First-principles data

CaSb2S4 (P1), neutral S interstitial, 28-atom cell, from the pure elements; LDA (remark: doubtful: it includes the strain energy of another functional's geometry); defect formation enthalpy ΔH$_f$ 0.1 eV